Simulation summary

Au₄CaBa₃ [P4/mmm] by r²SCAN -> unscreened plasma energy of free electrons 4.41 eV, least unscreened plasma energy over polarisations 4.27 eV, lowest plasmon 9.35 eV, plasmonic quality −ε1/ε2 at 633 nm 0.50, sunlight absorbed by an opaque piece 43 %, daylight through a 10 nm film 60 %
Ta₆C₅ [C2/m] by r²SCAN -> unscreened plasma energy of free electrons 3.90 eV, least unscreened plasma energy over polarisations 3.45 eV, lowest plasmon 23.59 eV, plasmonic quality −ε1/ε2 at 633 nm 0.07, sunlight absorbed by an opaque piece 39 %, daylight through a 10 nm film 18 %
Sc5Pt4Si6 [Immm] by r²SCAN -> unscreened plasma energy of free electrons 2.28 eV, least unscreened plasma energy over polarisations 1.42 eV, lowest plasmon 18.24 eV, sunlight absorbed by an opaque piece 51 %, daylight through a 10 nm film 23 %, width of hyperbolic range 0.00 eV
Ga₂AuLi₃ [I4₁/amd] by r²SCAN -> unscreened plasma energy of free electrons 6.48 eV, least unscreened plasma energy over polarisations 5.65 eV, lowest plasmon 13.51 eV, plasmonic quality −ε1/ε2 at 633 nm 1.5, sunlight absorbed by an opaque piece 26 %, daylight through a 10 nm film 51 %
RhNi₂Ca₄C₅ [C2/m] by r²SCAN -> unscreened plasma energy of free electrons 1.77 eV, least unscreened plasma energy over polarisations 0.37 eV, lowest plasmon 13.11 eV, interband onset 0.33 eV, sunlight absorbed by an opaque piece 63 %, daylight through a 10 nm film 41 %
AlGa₄Ca₅ [P4/mmm] by r²SCAN -> unscreened plasma energy of free electrons 6.28 eV, least unscreened plasma energy over polarisations 6.05 eV, lowest plasmon 11.39 eV, plasmonic quality −ε1/ε2 at 633 nm 0.78, sunlight absorbed by an opaque piece 32 %, daylight through a 10 nm film 38 %
Rh₃Dy₂Ge₅ [Ibam] by r²SCAN -> unscreened plasma energy of free electrons 2.70 eV, least unscreened plasma energy over polarisations 2.40 eV, lowest plasmon 17.28 eV, sunlight absorbed by an opaque piece 48 %, daylight through a 10 nm film 30 %, width of hyperbolic range 0.00 eV
PtFe₄W [F-43m] by r²SCAN -> unscreened plasma energy of free electrons 3.59 eV, lowest plasmon 17.15 eV, sunlight absorbed by an opaque piece 38 %, daylight through a 10 nm film 15 %, mean interband ε2 from 800 to 2500 nm 53
AgPtPdFe [P4mm] by r²SCAN -> unscreened plasma energy of free electrons 6.08 eV, least unscreened plasma energy over polarisations 5.96 eV, plasmonic quality −ε1/ε2 at 633 nm 0.23, sunlight absorbed by an opaque piece 35 %, daylight through a 10 nm film 20 %, width of hyperbolic range 0.00 eV
MgAg2In [P63/mmc] by r²SCAN -> unscreened plasma energy of free electrons 6.72 eV, least unscreened plasma energy over polarisations 6.60 eV, lowest plasmon 9.53 eV, sunlight absorbed by an opaque piece 33 %, daylight through a 10 nm film 14 %, width of hyperbolic range 0.00 eV
BiInPd₄ [C2/m] by r²SCAN -> unscreened plasma energy of free electrons 5.54 eV, least unscreened plasma energy over polarisations 5.22 eV, plasmonic quality −ε1/ε2 at 633 nm 0.66, sunlight absorbed by an opaque piece 34 %, daylight through a 10 nm film 31 %, width of hyperbolic range 0.00 eV
AlNi₅Sc₄ [P4/mmm] by r²SCAN -> unscreened plasma energy of free electrons 5.18 eV, least unscreened plasma energy over polarisations 3.64 eV, lowest plasmon 14.17 eV, plasmonic quality −ε1/ε2 at 633 nm 0.08, sunlight absorbed by an opaque piece 41 %, daylight through a 10 nm film 42 %